When the oxidative attack of aqueous HO2⁻ on the Si–Ge bond of the SiH2(OH)–Ge(SiH3)3 cluster model of SiGe (microsolvated by 3 additional H2O, c(etchant) = 1 mol/L, oxidation in multiple steps) is calculated with r2SCAN-D4/SMD//B3LYP-D4 (remark: this method missed its lab check; ωB97M-V's barriers for Ge and SiGe are far above those from measured etch rates), the ΔG‡ at 25 °C (maximum rise in G from the reactants or any prior minimum) is 37.5 kJ/mol and the log10 k (Eyring, per bond, k in s⁻¹, 25 °C, 1 M etchant) is 6.2. When Si–O bond cleavage in the silicon oxynitride cluster model SiF3-OSi(NH2)3 by HF2⁻ in aqueous solution (extra explicit waters: 3, etchant: 1 M, mechanism: associative, path: alternative to the lowest found) is calculated with r2SCAN-D4/SMD//B3LYP-D4 (remark: this method missed its lab check; rough, as a constrained structure stands in for a saddle), the ΔG‡ at 25 °C (maximum rise in G from the reactants or any prior minimum) is 60.6 kJ/mol. We ran PBE0-D3(BJ)/SMD//B3LYP-D4 on the aqueous cleavage of the Si-C bond of SiF-CH2 at a corner of the cage Si4(CH2)6, whose other corners bear H (a cluster model of SiC) by F⁻ (associative pathway, 3 additional explicit waters, etchant concentration 1 mol/L) (remark: this method missed its lab check) and found that its ΔG‡ at 25 °C (maximum rise in G from the reactants or any prior minimum) is 169.3 kJ/mol and its log10 k (Eyring, per bond, k in s⁻¹, 25 °C, 1 M etchant) is -16.9. We ran LC-ωPBE-D3(BJ)/SMD//B3LYP-D4 on the aqueous cleavage of the Si-C bond of Si(OH)3-C2H5 (a cluster model of a low-k film, as made or after a plasma) by water (3 further explicit waters, in pure water, dissociative path) (remark: this method missed its lab check) and found that its ΔG‡ at 25 °C (maximum rise in G from the reactants or any prior minimum) is 205.3 kJ/mol and its log10 of the reaction rate per bond in 1/s from the Eyring equation for pure water at 25 °C is -23.2. When the aqueous cleavage of the Si-N bond of SiF3-N(SiH3)2 (a cluster model of silicon nitride) by water (helped by H3PO4) (3 further explicit waters, etchant at 1 mol/L, an alternative to the lowest path found, associative path) is calculated with r2SCAN-D4/SMD//B3LYP-D4 (remark: this method missed its lab check; ωB97M-V's Si-N barriers are far below those from measured etch rates), the ΔG‡ at 25 °C (maximum rise in G from the reactants or any prior minimum) is 41.0 kJ/mol. We ran DLPNO-CCSD(T)/CBS//B3LYP-D4 plus ωB97M-V/SMD solvation on the reaction in water in which HF, acting with HCl, cleaves the Si–O bond of a Si(OH)2F-OSiH3 cluster used to model SiO2 (3 additional explicit water molecules, 1 M preassociated etchant, associative pathway) (remark: this method missed its lab check) and found that its ΔG‡ at 25 °C (maximum rise in G from the reactants or any prior minimum) is 49.4 kJ/mol and its log₁₀(k_TST/s⁻¹) per bond (25 °C, [preassociated etchant] = 1 M) is 4.1. We ran r2SCAN-D4/SMD//B3LYP-D4 on the rupture of the Si–N linkage upon OH⁻ attack on Si(NH2)F2–N(SiH3)2 (a molecular model of silicon nitride) in aqueous media (associative pathway, 3 additional explicit waters, etchant concentration 1 mol/L) (remark: this method missed its lab check; ωB97M-V's Si-N barriers are far below those from measured etch rates) and found that its ΔG‡ at 25 °C (maximum rise in G from the reactants or any prior minimum) is 56.9 kJ/mol and its log10 k (Eyring, per bond, k in s⁻¹, 25 °C, 1 M etchant) is 2.8. We ran r2SCAN-D4/SMD//B3LYP-D4 on the aqueous cleavage of the Si-H bond of Si(OSiH3)(SiH3)(OH)-H (a cluster model of silicon with oxygen) by OH⁻ (extra explicit waters: 3, etchant: 1 M, mechanism: associative, path: alternative to the lowest found) (remark: this method missed its lab check) and found that its ΔG‡ at 25 °C (maximum rise in G from the reactants or any prior minimum) is 40.3 kJ/mol.